Simulation summary

formula & symmetry & theory & remark & result \\
\hline
Cu$_4$NiY$_5$ & P4/mmm & r²SCAN & - & bare intraband plasma frequency ħω_p 4.83 eV; smallest principal Drude plasma energy ħω_p 4.12 eV; ħω of the lowest plasmon 12.18 eV; quasi-static Q$_{LSPR}$ (−ε$_1$/ε$_2$) at 633 nm 0.45; opaque-surface solar absorptance α$_{sol}$ 39 %; visible light transmission (VLT) through a 10 nm film 49 % \\
Sr2GaGeP & P21/m & r2SCAN+rVV10 shifted to the HSE06 gap & - & static index of refraction (electronic only) 3.60; optical permittivity ε$_{opt}$ 13.0; real refractive index (589 nm) 3.36; optical birefringence (λ → ∞) 1.075; Δn at 589 nm 0.739; photon energy at which the direct absorption coefficient reaches 1 μm⁻¹ 1.11 eV \\
C$_8$H$_4$N$_8$Tl$_2$ & C2/c & r2SCAN+rVV10 & - & C46 -3.1 GPa \\
CdBa$_2$Se$_3$ & Pnma & r2SCAN+rVV10 & - & hole effective mass along the c axis 0.73 mₑ; effective mass of holes in the a direction 1.2 mₑ; b-axis hole effective mass 3.1 mₑ \\
wurtz-stannite SnCdAg$_2$S$_4$ & - & r2SCAN+rVV10 & - & ΔE(VB1–VB2) 0.11 eV \\
CaPdIrO6 & P-31c & r²SCAN & - & volume 12.8 Å³ per atom \\
SrAg6O4 & Pnna & r²SCAN & - & n(Ag 4d) per atom summed over filled states 9.7; mean energy of the filled silver 4d states measured from the valence band edge -3.36 eV; n(O 2p) per atom summed over filled states 5.1; mean energy of the filled oxygen 2p states measured from the valence band edge -3.07 eV \\
Sn$_4$Cu$_2$Ba$_3$ & C2/m & r²SCAN & - & reflectivity (450 nm) 39 %; reflectivity (550 nm) 35 %; reflectivity (633 nm) 44 %; reflectivity (650 nm) 45 % \\
Cu$_3$Cs$_3$P$_2$ & R$\bar{3}$m & HSE06 & - & computed smallest valence-to-conduction band separation at the same k-point 2.04 eV; computed E$_g$ (with SOC) 1.87 eV \\
Ga$_4$SrBaO$_8$ & P$\bar{3}$1m & r²SCAN & - & EFG tensor eigenvalue V$_{zz}$ for Ba -0.61 ×10²¹ V/m²; asymmetry parameter η of the Ba EFG tensor 0.00; Ba quadrupolar coupling magnitude 3.48 MHz; highest Ba NQR frequency 1.74 MHz; EFG tensor eigenvalue V$_{zz}$ for Sr -7.98 ×10²¹ V/m²; asymmetry parameter η of the Sr EFG tensor 0.00 \\
NpPa$_3$N$_7$ & Cmcm & r²SCAN & - & volume 14.1 Å³ per atom \\
Al$_3$NiLa$_3$Ge$_2$ & P$\bar{6}$2m & r²SCAN & - & EFG tensor eigenvalue V$_{zz}$ for La 5.43 ×10²¹ V/m²; asymmetry parameter η of the La EFG tensor 0.43; La quadrupolar coupling magnitude 27.1 MHz; highest La NQR frequency 5.69 MHz; EFG tensor eigenvalue V$_{zz}$ for Ni 2.64 ×10²¹ V/m²; asymmetry parameter η of the Ni EFG tensor 0.20 \\
Bi$_2$GaKRb$_2$ & Ibam & r2SCAN+rVV10 shifted to the HSE06 gap & - & static index of refraction (electronic only) 3.13; optical permittivity ε$_{opt}$ 9.81; real refractive index (589 nm) 3.09; optical birefringence (λ → ∞) 0.222; Δn at 589 nm 0.936; photon energy at which the direct absorption coefficient reaches 1 μm⁻¹ 0.76 eV \\
C$_{19}$H$_{19}$FeN & P2$_1$ & r2SCAN+rVV10 & - & volume 9.0 Å³ per atom \\
CoNbGe & Pnma & r²SCAN & metallic, and in good metals electrons carry most of the heat & K/G 1.77; longitudinal wave speed c$_L$ 6.11 km s⁻¹; transverse acoustic velocity 3.47 km s⁻¹; mean sound speed 3.86 km s⁻¹; θ$_D$ 477 K; minimum lattice thermal conductivity κ$_{min}$ 1.3 W/mK \\
CsYP2Se5S2 & C2 & r2SCAN+rVV10 & - & average Bader charge of Cs 0.84 e; average Bader charge of Y 1.98 e; average Bader charge of P 0.85 e; average Bader charge of Se -0.54 e; average Bader charge of S -0.92 e \\
Sn$_4$Au$_3$PdSr$_2$ & P$\bar{4}$m2 & r²SCAN & - & position of the reflectivity dip 460 nm; R at the reflectance dip 44 % \\
Ba2SrReO6 & R-3 & r²SCAN & - & opposite-spin valence band edge below the VBM 2.58 eV; spin splitting between the conduction band edges 0.11 eV \\
Sr2MgPt3Sb4 & P-4m2 & r²SCAN & - & worst-axis ρ$_{0λ}$ 46.6 ×10⁻¹⁶ Ω m² \\
NbNiPd2 & Pmmn & r²SCAN & - & ħω_p 3.70 eV; root mean square (RMS) electron velocity on the Fermi surface 3.68 ×10⁵ m/s; λ × ρ$_0$ 14.8 ×10⁻¹⁶ Ω m²; ω$_p$,min 3.12 eV; maximum plasma frequency 3.99 eV; ρλ along the most favorable axis 11.7 ×10⁻¹⁶ Ω m² \\
InIrNi$_2$B & P4/mmm & r²SCAN & - & real part of the dielectric function at 633 nm -1.9; ε″(633 nm) 19 \\
SnCdCs$_2$Te$_4$ & I$\bar{4}$2m & r2SCAN+rVV10 & - & band gap pressure coefficient -97.4 meV/GPa; computed volume deformation potential of the band gap a$_V$ 1.82 eV; computed volume deformation potential of the minimum direct band gap 0.43 eV; hydrostatic bulk modulus 18.7 GPa \\
PbSbO$_2$I & Cmcm & r²SCAN & - & ΔE$_f$ -1.23 eV atom⁻¹ \\
Ba2AgIn3 & Cm & r²SCAN & - & C11 52.2 GPa; C12 26.0 GPa; C13 16.7 GPa; C22 66.4 GPa; C23 22.5 GPa; C33 59.9 GPa \\